DFT results

At the LAK on r²SCAN geometries level, an O atom (bonded to 2 In and 2 Zn at 2.05 to 2.13 Å) in amorphous InGaZnO4 cooled from the melt at 270 K/ps (undefected host, quenched structure no. 5) (remark: such values missed their lab check; a learned potential made the glass) shows a C_Q(¹⁷O) of 2.57 MHz.